{"formula": "Sc5AsTe4", "sg": "Immm", "xc": "DFT (PBEsol)", "elastic Debye temperature [K]": 281.3}
{"formula": "C20H10N4O2", "sg": "P-1", "xc": "r2SCAN+D3(BJ)", "lattice constant a [Å]": 3.675, "lattice constant b [Å]": 6.613, "lattice constant c [Å]": 14.73, "density [g/cm³]": 1.586, "mean distance to the nearest neighbour [Å]": 1.169, "shortest distance from H to its first shell of neighbours [Å]": 1.027}
{"formula": "Ta₇Co", "sg": "Pm3̄, cubic", "xc": "HSE06 hybrid DFT", "calculated band gap [eV]": 0.00}
{"formula": "Cs₂NbBr₂I₄", "sg": "I4/mmm, tetragonal", "xc": "r2SCAN meta-GGA", "energy of formation [eV per atom]": -1.42}